{"formula": "Ge₂C₃", "sg": "C2/m", "xc": "r2SCAN", "mean distance from the Ge site to its first shell of neighbours [Å]": 1.979}
{"formula": "LaLu₂TaO₇", "sg": "Cmcm", "case": "+1.5% biaxial strain in the (001) plane", "xc": "r2SCAN", "onset of strong absorption (10 per μm) [eV]": 4.707, "reflectance at 589 nm [%]": 13.51, "refractive index at 589 nm": 2.162, "extinction coefficient at 589 nm": 0.000, "refractive index at 193 nm": 2.370, "extinction coefficient at 193 nm": 0.930}